{"compound": "ε-Ti2N", "space_group": "P42/mnm", "system": "neutral N interstitial, 24-atom cell, Ti-rich", "method": "DFT (PBE)", "E_f [eV]": 2.6}
{"compound": "Ta2PdS6", "space_group": "C2/m", "system": "neutral Pd-on-S antisite (site 3 of 3), 27-atom cell, from the pure elements", "method": "rev-vdW-DF2", "E_f [eV]": 1.9}